Computed values

Compound, Symmetry, Case, Theory, Remark, Surface energy per unit area [J m-2]
Ni8InSn2, Immm, "(001) surface, 10.9 Å film", DFT-PBEsol, -, 2.07
NaO (sodium peroxide), P6_3/mmc, "(11-20)-oriented surface, slab thickness = 7.4 Å", MACE-MPA-0 (machine-learned potential), -, 0.62
ordered In0.6Ga0.4As, C2, "(100)-oriented surface, slab thickness = 14.0 Å", DFT-PBEsol, -, 0.89
SrIrNiZn, R3m, "(11-20)-oriented surface, slab thickness = 6.3 Å", DFT-r2SCAN, -, 1.44
KNa2, P63/mmc, "(10-10) surface, 19.0 Å film", DFT-PBEsol, -, 0.17
LiInSe2 (lithium indium diselenide), R-3m, "(10-10)-oriented surface, slab thickness = 9.0 Å", DFT-PBEsol, -, 0.84
Ti8Ta, I4/mmm, "(110)-oriented surface, slab thickness = 18.4 Å", DFT-r2SCAN, -, 1.76
CdZnS2, Pmc21, "(010) surface, 13.8 Å film", BEEF-vdW, doubtful: it includes the strain energy of another functional's geometry, 0.44
Nb2IrSi2, P4/mbm, "(100)-oriented surface, slab thickness = 9.2 Å", r2SCAN+SOC, -, 2.42
Mg3Ga, Pm-3m, "(111)-oriented surface, slab thickness = 12.4 Å", DFT (LDA), doubtful: it includes the strain energy of another functional's geometry, 0.74
AgAl4, I4/mmm, "(101)-oriented surface, slab thickness = 5.7 Å", DFT-PBEsol, -, 1.03
TiV5, C2/m, "(110)-oriented surface, slab thickness = 7.3 Å", HSEsol, doubtful: it includes the strain energy of another functional's geometry, 2.58